First-principles data

r2SCAN+rVV10 gives orthorhombic CsCuUTeS₂ (Cmcm, no. 63) a formation energy from the elements of -1.3 eV atom⁻¹.
r2SCAN+U predicts that tetragonal CoSbO₄ (P4̄2₁m, no. 113) has a net magnetic moment μ of 0.0 μB per atom.
r2SCAN+rVV10 gives Agᵢ in orthorhombic ordered In₂Se₁.₇₅S₁.₂₅ (Imm2, no. 44) (remark: may include the filling of a band) a binding energy for single-Ag insertion of 0.12 eV.
r2SCAN predicts that monoclinic ScTeS (C2/m, no. 12) has a calculated density of 3.98 g/cm^3, an E_hull (compound itself excluded from the hull) of 150 meV/atom, an E_coh of 4.56 eV atom⁻¹ and a N(E_F) of 0.16 per eV per atom.
r2SCAN+rVV10 gives LaOs2B2 (Fddd) a shear modulus of elasticity of 67 GPa and an elastic modulus (E) of 182 GPa.
r2SCAN predicts that Ir2HgAl3 (P4/nmm) has a formation energy from the elements of -0.5 eV atom⁻¹.
r2SCAN gives high-temperature BaGeO₃ a volume per atom of 17 A^3/atom.
r2SCAN gives monoclinic La₂N₂S (C2/c, no. 15) a shear modulus of elasticity of 55 GPa and an elastic modulus (E) of 137 GPa.
the study of doping limits (r2SCAN+rVV10, against HSE06's band edges) predicts that NbS3-I (P-1) has an n-type doping limit below the CBM of -0.35 eV, a p-type dopability limit above the valence band edge of 0.04 eV and a lower of the n-type and p-type doping limits of -0.35 eV.
r2SCAN gives chantalite (CaAl₂SiO₄(OH)₄) a shear modulus of elasticity of 65 GPa and an elastic modulus (E) of 161 GPa.
r2SCANh predicts that orthorhombic Hf₁₅Ti₇RuWO₄₈ (Cmm2, no. 35) has a formation energy from the elements of -3.5 eV atom⁻¹.
r2SCAN predicts that Na2TcN (Immm) has a calculated density of 3.56 g/cm^3, an E_hull (compound itself excluded from the hull) of 393 meV/atom, an E_coh of 3.13 eV atom⁻¹ and a N(E_F) of 0.36 per eV per atom.
r2SCAN+rVV10 predicts that orthorhombic CsZr₁₂Si₁₂Te₈Se₄I (Cmmm, no. 65) has a formation energy from the elements of -1.0 eV atom⁻¹.
r2SCAN gives hexagonal HoIrSb (P6̄2m, no. 189) a shear modulus of elasticity of 60 GPa and an elastic modulus (E) of 157 GPa.
r2SCAN+rVV10 predicts that triclinic Tb₆IrI₁₀ (P1̄, no. 2) has an interband spacing to the next-higher band at the electron band edge of 0.91 eV, a closest approach in energy of the top valence band to the next lower band around the VBM of 0.01 eV, a m_h* along the lightest direction of 1.39 m₀, a maximum eigenvalue of the hole effective-mass tensor of 7.96 m₀, an absolute VBM offset between spin channels of 0.05 eV and a VB1–VB2 splitting at the VBM of 0.38 eV.
r2SCAN predicts that rhombohedral ScTi₂Tc₄ (R3̄m, no. 166) has a shear modulus of elasticity of 99 GPa and an elastic modulus (E) of 255 GPa.
HSE06 predicts that CrBO3 (R-3c) has a maximum on-site magnetic moment of 2.49 μ_B, a magnetisation μ_0M of 0.00 T and an energy advantage of parallel spin alignment over the best alternative arrangement of -2 meV per magnetic atom.
HSE06 predicts that tetragonal GdAgHg₂₂Cd₈S₃₂ (P4̄2m, no. 111) has a calculated energy gap of 0.8 eV.
RPBE predicts that the (101̄16) surface of rhombohedral ScTiNb₂C₃N (R3m, no. 160) has an E_ad of O using RPBE of -0.20 eV.
r2SCAN gives the (111) surface of orthorhombic Sr₂Ga₃Ge (Fmmm, no. 69) a surface energy per unit area of 0.8 J/m^2.
r2SCAN predicts that rhombohedral Tl₃PbAl₇S₁₃ (R3c, no. 161) has a calculated density of 3.62 g/cm^3, an E_hull (compound itself excluded from the hull) of 4 meV/atom and an E_coh of 4.15 eV atom⁻¹.
r2SCAN+rVV10 predicts that MgB7 (Imma) has a formation energy from the elements of -0.2 eV atom⁻¹.
PBEsol gives hexagonal Fe₃SnGe₂ (P6/mmm, no. 191) a volume per atom of 15 A^3/atom.
RPBE gives the (0001) surface of rhombohedral Co₇Si₁₈ (R3̄m, no. 166) an E_ad of H using RPBE of -0.41 eV, an E_ad of S using RPBE of -0.25 eV and a RPBE adsorption energy difference E_ads(H) − E_ads(S) of -0.16 eV.
r2SCAN gives tetragonal MgTi₅Al₄ (P4/m, no. 83) a net magnetic moment μ of 0.0 μB per atom.
r2SCAN+rVV10 predicts that CuAl2SbTe2 (I-4m2) has a B_0 of 58 GPa.
r2SCAN+rVV10 gives tetragonal Cu₁₁Mg₂BeInSn₅Te₂₀ (I4̄, no. 82) a net magnetic moment μ of 0.0 μB per atom.
r2SCAN gives tetragonal LiTaAl₂ (P4/mmm, no. 123) a volume per atom of 15 A^3/atom.
r2SCAN predicts that the (110) surface of orthorhombic Gd₃ZrO₅N (Cmc2₁, no. 36) has a VBM depth below vacuum of 4.5 eV.
r2SCAN gives the (202̄5) surface of rhombohedral Y₂RuIr₃ (R3̄m, no. 166) a surface energy per unit area of 2.1 J/m^2.
r2SCAN gives Ta2Ni4Ir3Al6 (R-3m) (no spin) a calculated density of 10.47 g/cm^3, an E_coh of 5.82 eV atom⁻¹ and a N(E_F) of 0.352 per eV per atom.
r2SCAN gives rhombohedral ScTlB (R3̄m, no. 166) a calculated density of 8.49 g/cm^3, an E_hull (compound itself excluded from the hull) of 87 meV/atom, an E_coh of 4.58 eV atom⁻¹ and a N(E_F) of 0.52 per eV per atom.